According to DFT-r2SCAN, Rh3S8 [R-3] has a rigidity modulus of 64 GPa and a Young's modulus (Y) of 161 GPa.
According to DFT-r2SCAN, LiCu$_{47}$Sn$_{16}$ [Cm] has a rigidity modulus of 46 GPa and a Young's modulus (Y) of 122 GPa.
According to r²SCAN+U, Sr$_7$YCu$_8$O$_{16}$ [I4/mmm] has a rigidity modulus of 71 GPa and a Young's modulus (Y) of 179 GPa.
At the r²SCAN+D4 level, SbS [P-3m1] shows a rigidity modulus of 17 GPa and a Young's modulus (Y) of 44 GPa.
At the DFT-r2SCAN level, La$_8$Bi$_3$Sb$_3$ [C2] shows a rigidity modulus of 27 GPa and a Young's modulus (Y) of 68 GPa.
At the r²SCAN+rVV10 level, InSbS$_4$ [I$\bar{4}$] shows a rigidity modulus of 10 GPa and a Young's modulus (Y) of 26 GPa.
At the DFT-r2SCAN level, Cd4Ta2O9 [P-3c1] shows a rigidity modulus of 45 GPa and a Young's modulus (Y) of 122 GPa.
According to r²SCAN+rVV10, CsCu$_2$TaSe$_4$ [Ama2] has a rigidity modulus of 9 GPa and a Young's modulus (Y) of 23 GPa.
At the r²SCAN+rVV10 level, CaLa2Bi2 [I4/mmm] shows a rigidity modulus of 26 GPa and a Young's modulus (Y) of 65 GPa.
At the DFT-r2SCAN level, NaLaP2S6 [P-31c] shows a rigidity modulus of 8 GPa and a Young's modulus (Y) of 20 GPa.
According to DFT-r2SCAN, ScPt$_8$ [I4/mmm] has a rigidity modulus of 88 GPa and a Young's modulus (Y) of 236 GPa.
According to DFT-r2SCAN, Zn$_3$Sn$_4$VP$_{16}$O$_{48}$ [P2] has a rigidity modulus of 27 GPa and a Young's modulus (Y) of 60 GPa.